First-principles data

Compound & Symmetry & System & experiment & Functional & Result \\
\hline
HfLi2P2 & P-3m1 & - & - & r²SCAN+rVV10 & density 5.08 g/cm³; energy above competing phases -33 meV/atom; cohesive energy 4.46 eV/atom; states at Fermi level 0.03 per eV per atom \\
Li2PtSb & F-43m & wavelength: 800, thickness: 10 & - & PBEsol, from the optical spectrum & plasma energy of the free electrons 6.11 eV \\
ZnAl2P4 & Pna21 & - & - & DFT-HSE06 & theoretical band gap 2.36 eV \\
Cs3AsO4 & Cm & - & - & DFT-r2SCAN & theoretical least direct gap 4.09 eV \\
RbCu4S3 & Cmcm & - & - & r²SCAN+rVV10 & volume 18.9 Å³/atom \\
AsPPd & P213 & - & - & DFT-r2SCAN & volume 17.0 Å³/atom \\
Cu2P & Fm-3m & - & - & DFT-r2SCAN & volume 13.5 Å³/atom \\
CsF6LuNa2 & P21 & - & - & DFT-r2SCAN & volume 17.1 Å³/atom \\
CCsKO3 & P63/mmc & - & - & G0W0 with spin-orbit coupling & theoretical band gap 7.37 eV \\
perovskite potassium cobalt fluoride & Pm-3m & - & ordered moment = 3.3 μB (perovskite, for Co) & r²SCAN+U & largest atomic moment 2.63 μB; magnetisation 0.00 T; lead of parallel spins over the best other order -51 meV per magnetic atom \\
Y3H2S2 & R-3m & - & - & DFT-r2SCAN & resistivity at 300 K 29.9 μΩ cm \\
AlLu & Pnma & - & - & r²SCAN+rVV10 & density 7.24 g/cm³; energy above competing phases 63 meV/atom; cohesive energy 4.55 eV/atom; states at Fermi level 0.73 per eV per atom \\
PrPO4 & I41/a & no spin & - & r²SCAN+rVV10 & density 5.47 g/cm³ \\
AlIrLi2 & F-43m & - & - & DFT-PBE & density 7.24 g/cm³; energy above competing phases -10 meV/atom; cohesive energy 3.97 eV/atom; states at Fermi level 0.29 per eV per atom \\
WO3 (tungsten trioxide) & Cmcm & - & WO3 (P21/c): smallest direct gap = 3.5 eV (direct optical gap, photoelectrochemical) & DFT-HSE06 & theoretical least direct gap 2.76 eV \\
TeTi3 & Pm-3m & - & - & DFT-r2SCAN & volume 17.6 Å³/atom \\